Calculated properties

Within PBEsol, Ag2CO3 [P21/m] (strained +0.75% in shear between [001] and [010]) is found to have a softest optical mode frequency at q = 0 (negative if unstable) of 17.22 cm⁻¹.
Within PBEsol, Ti4Co3Cu [Pmmm] is found to have a softest optical mode frequency at q = 0 (negative if unstable) of -42.24 cm⁻¹.